Computed values

MgAu6Sb (space group P4/mmm) by r²SCAN -> interband part of Im ε(ω) at a photon energy of 3 eV 8.9, interband part of Im ε(ω) at a photon energy of 5 eV 5.2
orthorhombic La2NiAg3 (space group Pmm2, orthorhombic) by r²SCAN -> interband part of Im ε(ω) at a photon energy of 0.5 eV 54, interband part of Im ε(ω) at a photon energy of 0.75 eV 48, interband part of Im ε(ω) at a photon energy of 1 eV 37, interband part of Im ε(ω) at a photon energy of 1.25 eV 29, interband part of Im ε(ω) at a photon energy of 1.5 eV 21, interband part of Im ε(ω) at a photon energy of 2 eV 12
monoclinic Bi3Te2Se2 (space group C2/m, monoclinic) by r2SCAN+rVV10 -> interband part of Im ε(ω) at a photon energy of 0.5 eV 22, interband part of Im ε(ω) at a photon energy of 0.75 eV 17, interband part of Im ε(ω) at a photon energy of 1 eV 7.0, interband part of Im ε(ω) at a photon energy of 1.25 eV 7.2, interband part of Im ε(ω) at a photon energy of 1.5 eV 6.4, interband part of Im ε(ω) at a photon energy of 2 eV 23
Sr2Ag12In5 (space group R-3m) by r²SCAN -> interband part of Im ε(ω) at a photon energy of 3 eV 6.8, interband part of Im ε(ω) at a photon energy of 5 eV 4.0
tetragonal FeCu2Zn (space group P4mm, tetragonal) by r²SCAN -> interband part of Im ε(ω) at a photon energy of 0.5 eV 92, interband part of Im ε(ω) at a photon energy of 0.75 eV 49, interband part of Im ε(ω) at a photon energy of 1 eV 27, interband part of Im ε(ω) at a photon energy of 1.25 eV 17, interband part of Im ε(ω) at a photon energy of 1.5 eV 14, interband part of Im ε(ω) at a photon energy of 2 eV 11
monoclinic Ti4Mo2C3P3 (space group C2/c, monoclinic) by r²SCAN -> interband part of Im ε(ω) at a photon energy of 3 eV 16, interband part of Im ε(ω) at a photon energy of 5 eV 11
tetragonal Cu2MnInS4 (space group I-42m, tetragonal) by r²SCAN -> interband part of Im ε(ω) at a photon energy of 0.5 eV 16, interband part of Im ε(ω) at a photon energy of 0.75 eV 6.3, interband part of Im ε(ω) at a photon energy of 1 eV 2.2, interband part of Im ε(ω) at a photon energy of 1.25 eV 0.81, interband part of Im ε(ω) at a photon energy of 1.5 eV 0.51, interband part of Im ε(ω) at a photon energy of 2 eV 0.60
MgRh2Ga5 (space group Immm) by r²SCAN -> interband part of Im ε(ω) at a photon energy of 3 eV 13, interband part of Im ε(ω) at a photon energy of 5 eV 12
orthorhombic Mg2Pd5In (space group Pbam, orthorhombic) by r²SCAN -> interband part of Im ε(ω) at a photon energy of 0.5 eV 26, interband part of Im ε(ω) at a photon energy of 0.75 eV 26, interband part of Im ε(ω) at a photon energy of 1 eV 36, interband part of Im ε(ω) at a photon energy of 1.25 eV 46, interband part of Im ε(ω) at a photon energy of 1.5 eV 37, interband part of Im ε(ω) at a photon energy of 2 eV 18
HfNbSi (space group P4/nmm) by r²SCAN -> interband part of Im ε(ω) at a photon energy of 3 eV 19, interband part of Im ε(ω) at a photon energy of 5 eV 8.0
CsRbPo4 (space group P4/mmm) by r2SCAN+rVV10 -> interband part of Im ε(ω) at a photon energy of 3 eV 0.17, interband part of Im ε(ω) at a photon energy of 5 eV 3.4
tetragonal SrIrGa5 (space group P4/mmm, tetragonal) by r²SCAN -> interband part of Im ε(ω) at a photon energy of 0.5 eV 32, interband part of Im ε(ω) at a photon energy of 0.75 eV 30, interband part of Im ε(ω) at a photon energy of 1 eV 31, interband part of Im ε(ω) at a photon energy of 1.25 eV 39, interband part of Im ε(ω) at a photon energy of 1.5 eV 35, interband part of Im ε(ω) at a photon energy of 2 eV 18